{"compound": "CsRbH2", "space_group": "P4/mmm", "method": "SevenNet-0+D3(BJ) (machine-learned potential)", "alloy formation enthalpy from the Fm-3m parent compounds CsH and RbH [meV/atom]": 5.263}